Mg2Zn2Se3Te (space group Cm); PBEsol; formation energy: -0.80 eV/atom
Sr2AuSb (space group Amm2); LDA; formation energy: -0.92 eV/atom
Ru2Ni2Co (space group Immm); PET-OMat-S (machine-learned potential); formation energy: 0.12 eV/atom
CrHfWN3 (space group P3m1); optB88-vdW; formation energy: -0.85 eV/atom
Cu2BeSiS3Se (space group Cm); r2SCAN; formation energy: -0.66 eV/atom
In2SbBi (space group P-4m2); PET-MAD-S 1.6+D3(BJ) (machine-learned potential); formation energy: -0.13 eV/atom
Zn2ZrO4 (space group Imma); r2SCAN; formation energy: -2.43 eV/atom
InCoF6 (space group R-3); PBEsol; formation energy: -2.08 eV/atom